| Formula | Symmetry | Case | Functional | Result |
|---|---|---|---|---|
| Ni11Ge2O16 | P-1 | - | r2SCAN+U | theoretical direct gap E_g^dir 0.62 eV |
| CaMgCoH6 | P4/nmm | - | r²SCAN | total magnetic moment per atom 0.00 μB per atom |
| ScMoC2 | P63/mmc | spin-orbit: if heavy | r²SCAN | phonon-limited resistivity at 300 K along the most conductive direction (r2SCAN, with any spin-orbit correction) 92.02 micro-ohm cm; resistivity anisotropy ρ_max/ρ_min (r2SCAN, with any spin-orbit correction) 2.39; Ziman resistivity ρ_e-ph at T = 77 K 14.18 micro-ohm cm; relative increase in electron-phonon resistivity with temperature at 300 K in r²SCAN (spin-orbit correction included, if any) 0.414 % per K; electron Drude lifetime τ_D at T = 300 K from r2SCAN, with spin–orbit correction if any 2.2 fs; plasma frequency (r2SCAN, with any SOC correction) 4.41 eV |
| Mo2AlGe3 | C2 | - | r²SCAN | modulus of rigidity 116 GPa; E 286 GPa |